The reaction P-O + CH3OH → P-OCH3 + H-O of one molecule with one P-O bond in BPSG (Si$_{28}$B$_{6}$P$_{4}$O$_{75}$ model, Si:B:P = 14:3:2) (single typical bond, r = 1.57 Å, nearest neighbors 4 O for the attacked P and 1 P + 1 Si for the leaving O, θ = 163° at that O, molecule alongside but not yet reacted) was studied in r2SCAN+rVV10 (remark: the glass is a bond-switching model), where its distance between the attacked P and the leaving O equals 1.56 Å, its r(P_attacked–O_molecule) equals 3.23 Å, its separation between the incoming molecule's O and the transferred H equals 0.98 Å and its distance between the leaving O and the transferred H equals 3.01 Å.